Calculated properties

V3Al (space group P63/mmc, #194) by DFT-r2SCAN → lattice constant a 5.430 Å, unit cell dimension c 4.353 Å, ρ_calc 5.372 g/cm^3, average nearest-neighbor distance ⟨dNN⟩ 2.625 Å, shortest V–X distance (X any atom) 2.595 Å
Mg2Zn3SSe4 (space group R3m, #160), -3% biaxial strain in the (10-10) plane by DFT-r2SCAN → CBM effective mass 0.19 m_0